{"formula": "AgNi7 intermetallic", "sg": "P4/mmm", "case": "on the lattice of AgCu7", "xc": "DFT (r2SCAN)", "lowest ω_opt(Γ) (< 0 if imaginary) [cm-1]": 66.78}